Calculated properties

| Compound | Space group | System | Functional | Remark | Result |
|---|---|---|---|---|---|
| wurtzite gallium nitride | P63mc | Mo interstitial (Mo_i), charge +4, atom: Mo with 5 N at 1.75 to 2.26 Å and 5 Ga at 2.44 to 2.63 Å, part of the defect | r2SCAN ΔSCF | such values missed their lab check, which had only other elements; less sure, as charge may have moved towards the hole | ΔEB(Mo 3d) relative to Mo_Ga (q = +3) -1.08 eV; final-state screening term in ΔEB(Mo 3d) relative to Mo_Ga(q = +3) 0.22 eV |
| 2H-WSe2 | P63/mmc | Cl on Se's site next to Mo on W's site, 2H polytype, at the measured lattice, charge +1, atom: Mo with 1 Cl at 2.47 Å and 5 Se at 2.52 to 2.53 Å, part of the defect | PBEsol ΔSCF on r2SCAN geometries | such values missed their lab check, which had only other elements | ΔEB(Mo 3d) relative to Mo_W (q = 0) 0.59 eV |
| Mo(110)/a-Al2O3/Mo(110) MIM structure with 6.2 added oxygen atoms per nm² | - | Mo atom (bonded to 1 H at 1.89 Å and 8 Mo at 2.62 to 3.19 Å; bonded to the added H; in the electrode's outer plane) at H on O's site (1.0 Å outside the electrode's outer plane) in a stack | r2SCAN ΔSCF | atoms' shifts narrowly missed their lab check; one small model of the interface; the stack has a lower, rebuilt form | Mo 3d core-level shift relative to the same atom in the defect-free structure -0.12 eV |